First-principles data

MoCoCaSrO6 [#82] was studied in DFT-PBEsol, where its atomic volume equals 11.6 Å^3/atom.
Within PET-OMat-S (machine-learned potential), Al2MnGe [#63] (-3% equibiaxial strain in (010)) is found to have an atomic volume of 14.3 Å^3/atom.
aluminium vanadate [#63] was studied in BLYP, where its atomic volume equals 11.5 Å^3/atom.
Within DFT-PBEsol, BiAu2AgCa4 [#166] is found to have an atomic volume of 25.2 Å^3/atom.